When a Ge dopant on an Al site (GeAl) in alpha-Al2O3 (total magnetic moment 0 μB for q = -1 and 1 μB for q = -2) is calculated with HSE06 (remark: one charge is never the lowest (negative U); such values missed their lab check), the relaxation energy in charge state -1, from the equilibrium geometry of charge state -2 is 1.78 eV, the Huang–Rhys S of the final charge state -1 after a vertical transition at the geometry of charge state -2 is 54, the effective phonon frequency ħΩ for charge state -1 in the -1/-2 configuration coordinate diagram is 28 meV, the effective phonon frequency ħΩ for charge state -2 in the -1/-2 configuration coordinate diagram is 25 meV and the full width at half maximum of the emission band at 0 K for hole capture at charge -2 is 0.61 eV.
We ran r2SCAN on a C dopant on an O site (CO) in zincite (ZnO) (total magnetic moment 0 μB for q = +4 and 1 μB for q = +3) (remark: the same atoms are lower as another defect; one charge is never the lowest (negative U); an unsure charge correction; from an extrapolated curve; such values missed their lab check) and found that its relaxation energy in charge state +3, from the equilibrium geometry of charge state +4 is 1.00 eV and its Huang–Rhys S of the final charge state +3 after a vertical transition at the geometry of charge state +4 is 55.
We ran HSE06 on an As dopant on an O site (AsO) in m-ZrO2 (O site in a shell of 3 Zr, mean radius 2.09 Å, charge states +6 and +5 with net moments of 1 μB and 0 μB respectively, the +6 state being metastable) (remark: it has rearranged away from the named sites; one charge is never the lowest (negative U); an unsure charge correction; from an extrapolated curve; such values missed their lab check) and found that its relaxation energy in charge state +6, from the equilibrium geometry of charge state +5 is 1.08 eV and its Huang–Rhys S of the final charge state +6 after a vertical transition at the geometry of charge state +5 is 25.
When a N dopant on an O site (NO) in alpha-quartz GeO2 (total magnetic moment 2 μB for q = +1 and 1 μB for q = 0) is calculated with DD-r2SCAN (remark: the same atoms are lower as another defect; such values missed their lab check), the relaxation energy in charge state +1, from the equilibrium geometry of charge state 0 is 1.57 eV, the Huang–Rhys S of the final charge state +1 after a vertical transition at the geometry of charge state 0 is 53, the effective phonon frequency ħΩ for charge state +1 in the +1/0 configuration coordinate diagram is 25 meV, the relaxation energy in charge state 0, from the equilibrium geometry of charge state +1 is 1.82 eV, the Huang–Rhys S of the final charge state 0 after a vertical transition at the geometry of charge state +1 is 57 and the effective phonon frequency ħΩ for charge state 0 in the +1/0 configuration coordinate diagram is 28 meV.
When an Y dopant on a Ti site (YTi) in anatase TiO2 (space group I4_1/amd, No. 141) (total magnetic moment 1 μB for q = 0 and 0 μB for q = -1) is calculated with HSE06 (remark: the same atoms are lower as another defect; from an extrapolated curve; such values missed their lab check), the relaxation energy in charge state 0, from the equilibrium geometry of charge state -1 is 1.33 eV and the Huang–Rhys S of the final charge state 0 after a vertical transition at the geometry of charge state -1 is 33.
When a Re dopant on a Mg site (ReMg) in rock-salt MgO (total magnetic moment 2 μB for q = +1 and 1 μB for q = 0) is calculated with HISS (remark: such values missed their lab check), the relaxation energy in charge state +1, from the equilibrium geometry of charge state 0 is 1.27 eV, the Huang–Rhys S of the final charge state +1 after a vertical transition at the geometry of charge state 0 is 15, the effective phonon frequency ħΩ for charge state +1 in the +1/0 configuration coordinate diagram is 79 meV, the relaxation energy in charge state 0, from the equilibrium geometry of charge state +1 is 1.28 eV, the Huang–Rhys S of the final charge state 0 after a vertical transition at the geometry of charge state +1 is 16 and the effective phonon frequency ħΩ for charge state 0 in the +1/0 configuration coordinate diagram is 78 meV.
When the Pt–C complex (Pt_Si–C_i) in c-Si (net magnetization 1 μB (q = +1), 0 μB (q = 0), metastable geometry for q = +1) is calculated with r2SCAN (remark: the same atoms are lower as another defect; the spin is unsure; such values missed their lab check), the relaxation energy in charge state +1, from the equilibrium geometry of charge state 0 is 0.07 eV, the Huang–Rhys S of the final charge state +1 after a vertical transition at the geometry of charge state 0 is 3.3, the effective phonon frequency ħΩ for charge state +1 in the +1/0 configuration coordinate diagram is 20 meV, the relaxation energy in charge state 0, from the equilibrium geometry of charge state +1 is 0.07 eV, the Huang–Rhys S of the final charge state 0 after a vertical transition at the geometry of charge state +1 is 3.3 and the effective phonon frequency ħΩ for charge state 0 in the +1/0 configuration coordinate diagram is 20 meV.
We ran HSE06 on C on O's site in rutile SnO2 (space group P42/mnm) (net spin 0 μB at charge +4 and 1 μB at charge +3, in a metastable form at charge +3) (remark: it has rearranged away from the named sites; one charge is never the lowest (negative U); the same atoms are lower as another defect; an unsure charge correction; such values missed their lab check) and found that its relaxation energy in charge state +4, from the equilibrium geometry of charge state +3 is 0.91 eV, its Huang–Rhys S of the final charge state +4 after a vertical transition at the geometry of charge state +3 is 29, its effective phonon frequency ħΩ for charge state +4 in the +4/+3 configuration coordinate diagram is 25 meV, its effective phonon frequency ħΩ for charge state +3 in the +4/+3 configuration coordinate diagram is 19 meV and its full width at half maximum of the emission band at 0 K for hole capture at charge +3 is 0.49 eV.
When a Ti dopant on a Cd site (TiCd) in cubic CdTe (total magnetic moment 1 μB for q = +1 and 2 μB for q = 0) is calculated with HSE06 (remark: such values missed their lab check), the relaxation energy in charge state +1, from the equilibrium geometry of charge state 0 is 0.26 eV, the Huang–Rhys S of the final charge state +1 after a vertical transition at the geometry of charge state 0 is 18, the effective phonon frequency ħΩ for charge state +1 in the +1/0 configuration coordinate diagram is 14 meV, the relaxation energy in charge state 0, from the equilibrium geometry of charge state +1 is 0.26 eV, the Huang–Rhys S of the final charge state 0 after a vertical transition at the geometry of charge state +1 is 18 and the effective phonon frequency ħΩ for charge state 0 in the +1/0 configuration coordinate diagram is 14 meV.
When Ti on Zn's site in zinc-blende ZnS (space group F-43m) (net spin 1 μB at charge +1 and 2 μB at charge 0) is calculated with r2SCAN (remark: such values missed their lab check), the relaxation energy in charge state +1, from the equilibrium geometry of charge state 0 is 0.33 eV, the Huang–Rhys S of the final charge state +1 after a vertical transition at the geometry of charge state 0 is 10, the effective phonon frequency ħΩ for charge state +1 in the +1/0 configuration coordinate diagram is 29 meV, the relaxation energy in charge state 0, from the equilibrium geometry of charge state +1 is 0.33 eV, the Huang–Rhys S of the final charge state 0 after a vertical transition at the geometry of charge state +1 is 10 and the effective phonon frequency ħΩ for charge state 0 in the +1/0 configuration coordinate diagram is 29 meV.
We ran r2SCAN on B on Be's site in wurtzite BeO (space group P63mc) (net spin 1 μB at charge 0 and 0 μB at charge -1) (remark: one charge is never the lowest (negative U); such values missed their lab check) and found that its relaxation energy in charge state 0, from the equilibrium geometry of charge state -1 is 2.50 eV, its Huang–Rhys S of the final charge state 0 after a vertical transition at the geometry of charge state -1 is 28, its effective phonon frequency ħΩ for charge state 0 in the 0/-1 configuration coordinate diagram is 83 meV, its relaxation energy in charge state -1, from the equilibrium geometry of charge state 0 is 2.45 eV, its Huang–Rhys S of the final charge state -1 after a vertical transition at the geometry of charge state 0 is 24 and its effective phonon frequency ħΩ for charge state -1 in the 0/-1 configuration coordinate diagram is 98 meV.
We ran HISS on Sc on Si's site next to vanadium (V, which isn't a vacancy) on Si's site in 4H-SiC (space group P63mc) (on the quasi-cubic site of Si and the quasi-cubic site of Si, net spin 1 μB at charge -1 and 2 μB at charge -2) (remark: the pair isn't bound at some charges; such values missed their lab check) and found that its relaxation energy in charge state -1, from the equilibrium geometry of charge state -2 is 0.48 eV, its Huang–Rhys S of the final charge state -1 after a vertical transition at the geometry of charge state -2 is 5.7, its effective phonon frequency ħΩ for charge state -1 in the -1/-2 configuration coordinate diagram is 78 meV, its relaxation energy in charge state -2, from the equilibrium geometry of charge state -1 is 0.47 eV, its Huang–Rhys S of the final charge state -2 after a vertical transition at the geometry of charge state -1 is 5.9 and its effective phonon frequency ħΩ for charge state -2 in the -1/-2 configuration coordinate diagram is 74 meV.